Calculated properties

LaY2GaO6 in Pmmm by r2SCAN meta-GGA -> density 5.46 g/cm³, energy above competing phases 237 meV/atom, cohesive energy 6.40 eV/atom
trigonal silver aluminum tin germanide Ag$_{2}$AlSn$_{3}$Ge$_{3}$ in P$\bar{3}$m1 by r2SCAN meta-GGA -> density 6.04 g/cm³, energy above competing phases 58 meV/atom, cohesive energy 3.38 eV/atom, states at Fermi level 0.13 per eV per atom
rhombohedral AuCr$_{2}$O$_{4}$Sb in R3 by r2SCAN+U+rVV10 -> density 7.50 g/cm³, energy above competing phases 41 meV/atom, states at Fermi level 0.03 per eV per atom
NiHf2O5 in P21/c by r2SCAN+U -> density 8.76 g/cm³, energy above competing phases 51 meV/atom
α-NaFeO2 in R-3m by r2SCAN+U+rVV10 -> density 4.38 g/cm³, energy above competing phases -72 meV/atom [measured: NaFeO2 (phase not stated): density = 4.05 g/cm³]
monoclinic Hf$_{2}$O$_{3}$Se in P2$_{1}$/m by r2SCAN+rVV10 -> density 9.34 g/cm³, energy above competing phases 50 meV/atom, cohesive energy 7.34 eV/atom
monoclinic indium tungsten oxide In$_{2}$WO$_{3}$ in P2$_{1}$/c by r2SCAN meta-GGA -> density 7.42 g/cm³, cohesive energy 5.08 eV/atom, states at Fermi level 0.21 per eV per atom
orthorhombic nickel chromium zirconium oxide NiCr$_{2}$ZrO$_{6}$ in Pca2$_{1}$ by r2SCAN+U -> density 5.74 g/cm³, energy above competing phases 58 meV/atom
Sc3MgSi in Cmcm by r2SCAN meta-GGA -> density 2.82 g/cm³, energy above competing phases 136 meV/atom, cohesive energy 4.00 eV/atom, states at Fermi level 0.67 per eV per atom
trigonal strontium magnesium antimonide SrMg$_{2}$Sb$_{2}$ in P$\bar{3}$m1 by r2SCAN meta-GGA -> density 4.15 g/cm³, energy above competing phases -119 meV/atom, cohesive energy 3.00 eV/atom [measured: density = 4.2 g/cm³ (Al2CaSi2 type, X-ray density)]
cubic RuCuZn$_{2}$ intermetallic in Fm$\bar{3}$m by r2SCAN meta-GGA -> density 9.53 g/cm³, cohesive energy 3.34 eV/atom, states at Fermi level 0.248 per eV per atom
tetragonal lithium cobalt telluride LiCoTe in P4/nmm by r2SCAN meta-GGA -> density 5.90 g/cm³, cohesive energy 3.27 eV/atom, states at Fermi level 0.633 per eV per atom
monoclinic ruthenium tungsten oxide Ru$_{2}$WO$_{6}$ in P2$_{1}$/c by r2SCAN meta-GGA -> density 8.28 g/cm³, energy above competing phases 25 meV/atom, cohesive energy 5.78 eV/atom, states at Fermi level 0.23 per eV per atom
IrSiO4 in P1, no spin by r2SCAN meta-GGA -> density 6.98 g/cm³, cohesive energy 5.78 eV/atom, states at Fermi level 0.255 per eV per atom
FeTiO3F in Cc by r2SCAN+U -> density 4.36 g/cm³ [measured: FeTiO3F (rutile, P42/mnm): density = 4.39 g/cm³ (X-ray density, X-ray cell)]
Re9Os9B2 in Pmm2 by r2SCAN meta-GGA -> density 20.90 g/cm³, energy above competing phases 31 meV/atom, cohesive energy 7.68 eV/atom, states at Fermi level 0.49 per eV per atom